DFT (r2SCAN) run on Ti substituted for Si at the (211) twin boundary of C11b-type MoSi2, substituting on the most compressed Si site, one solute atom per 0.85 nm² (remark: not checked against measurements) finished: solute segregation energy, referenced to a substitutional site in bulk MoSi2 (negative values favour segregation) = -0.20 eV